Computed values

## BaZn in Pm-3m, no. 221
r²SCAN results
reflectance at 450 nm: 68 %
reflectance at 550 nm: 60 %
reflectance at 633 nm: 52 %
reflectance at 650 nm: 50 %

## TiNbSnC in P63mc
r²SCAN results
reflectance at 450 nm: 51 %
reflectance at 550 nm: 45 %
reflectance at 633 nm: 44 %
reflectance at 650 nm: 45 %

## Zr3Nb2Ge3 in P63/mcm, no. 193
r²SCAN results
reflectance at 450 nm: 49 %
reflectance at 550 nm: 53 %
reflectance at 633 nm: 54 %
reflectance at 650 nm: 54 %

## SrAu2Al2 in I4/mmm, no. 139
r²SCAN results
reflectance at 450 nm: 64 %
reflectance at 550 nm: 63 %
reflectance at 633 nm: 63 %
reflectance at 650 nm: 63 %

## EuNi2Si2N in I4/mmm, no. 139
r²SCAN results
reflectance at 450 nm: 31 %
reflectance at 550 nm: 34 %
reflectance at 633 nm: 42 %
reflectance at 650 nm: 45 %

## Zr8Bi in I4/mmm
r²SCAN results
reflectance at 450 nm: 53 %
reflectance at 550 nm: 58 %
reflectance at 633 nm: 59 %
reflectance at 650 nm: 59 %

## Th6Sb3AsP2 in C2/m, no. 12
r²SCAN+rVV10 results
reflectance at 450 nm: 35 %
reflectance at 550 nm: 33 %
reflectance at 633 nm: 28 %
reflectance at 650 nm: 28 %

## AuZnSb2 in Cm, no. 8
r²SCAN results
reflectance at 450 nm: 60 %
reflectance at 550 nm: 60 %
reflectance at 633 nm: 62 %
reflectance at 650 nm: 61 %

## Sc5Au4In in P4/mmm
r²SCAN results
reflectance at 450 nm: 38 %
reflectance at 550 nm: 38 %
reflectance at 633 nm: 44 %
reflectance at 650 nm: 45 %

## VRh8Ga2 in C2/m
r²SCAN results
reflectance at 450 nm: 70 %
reflectance at 550 nm: 71 %
reflectance at 633 nm: 72 %
reflectance at 650 nm: 72 %

## Cu2Au4AlSb in R-3m, no. 166
r²SCAN results
reflectance at 450 nm: 61 %
reflectance at 550 nm: 70 %
reflectance at 633 nm: 75 %
reflectance at 650 nm: 75 %

## Y3RhIr2Zn3 in P-62m
r²SCAN results
reflectance at 450 nm: 58 %
reflectance at 550 nm: 55 %
reflectance at 633 nm: 56 %
reflectance at 650 nm: 57 %